Formula; System; Theory; Remark; Formation energy (charge +2) [eV]
melt-quenched amorphous In–O (40 at.% In and 60 at.% O); C incorporated on the O site, site-averaged, EF at VBM, referenced to graphite and molecular O2; r2SCAN; "the same calculation in HSE06 failed its lab check; a learned potential made the glass; only 2 of 6 sites gave a value"; 1.98